DFT results

the I-transfer step from adsorbed BH2I to the Mo(321) surface, BH2I* → BH2* + I* was studied in RPBE//rev-vdW-DF2 (remark: not checked against measurements), where its reaction energy for separately adsorbed reactants and products equals -1.48 eV.

the dissociation of adsorbed CH3NCH into adsorbed CH3N and CH on the Si-terminated Mo3Si(110) surface was studied in RPBE//rev-vdW-DF2 (remark: not checked against measurements), where its reaction energy for separately adsorbed reactants and products equals -0.20 eV.

The etch step (*Si)3SiH + F2(g) → (*Si)2SiHF + *SiF (F2 breaking the Si-Si back bond) on Si(111):H with one H per top Si (1.15 nm² slab cell) was studied in RPBE//r²SCAN+rVV10 (remark: not checked against measurements), where its ΔE from the separated reactants to the product equals -5.44 eV.

Within RPBE//rev-vdW-DF2, the reaction Al(CH3CH(CH2)CH3)Cl* → Al(CH3CH(CH2)CH3)* + Cl* on Al-terminated Al3Ti(110) (remark: this method puts whole depositions too far uphill) is found to have a reaction energy for separately adsorbed reactants and products of 0.19 eV.

The reaction [I]* + HfCp(NMe2)3 → NMe2* + [I]Hf(C5H5)(NMe2)2 (HfCp(NMe2)3 = (cyclopentadienyl)tris(dimethylamido)hafnium) at a full inhibitor layer of iodoethane (bound by EtI → C2H5* + I*; 1.7 per nm²) on a-HfO2 with a surface OH coverage of 6.7 per nm² (in-plane cell area 1.19 nm²) was studied in ωB97M-V//r²SCAN+rVV10 (remark: not checked against measurements; one patch of a glass that a learned potential made; other bonds change too), where its net reaction energy with reactants and products at infinite separation equals -0.85 eV.

Within PBE0-D3(BJ) on r²SCAN+rVV10 geometries, the reaction Ga-O + H2O → Ga-OH + H-O of one molecule with one Ga-O bond in non-crystalline Ga2O3 (mean from a sample of 3 typical bonds) (remark: the same calculation in r2SCAN+rVV10 missed its lab check on reaction energies; a learned potential made the glass; the search is unsure in glasses with a metal; many such bonds gave no path; at some sites the attacked bond doesn't fully break) is found to have a net reaction energy E_rxn (reference: molecule in vacuum and empty glass matrix, negative values favorable) of -0.15 eV.

The reaction Si-O + H2O → Si-OH + H-O of one molecule with one Si-O bond in amorphous SiO2 with one OH group per six Si atoms (Si36O75H6 model) (attack at the Si of one SiO4 unit, 1.62 Å bond taken as typical, leaving O shared by 2 Si with a bridging angle of 131°) was studied in rev-vdW-DF2 on r²SCAN+rVV10 geometries (remark: the same calculation in r2SCAN+rVV10 missed its lab check on reaction energies; the glass is a bond-switching model), where its net reaction energy E_rxn (reference: molecule in vacuum and empty glass matrix, negative values favorable) equals 0.42 eV.

Within RPBE//rev-vdW-DF2, H loss from SiHOCH(CH2N(CH3)2)(CH3)* to give SiOCH(CH2N(CH3)2)(CH3)* + H* on the Ni/Si-terminated (111) facet of NiSi (remark: not checked against measurements; the surface itself rearranges) is found to have a reaction energy for separately adsorbed reactants and products of -1.30 eV.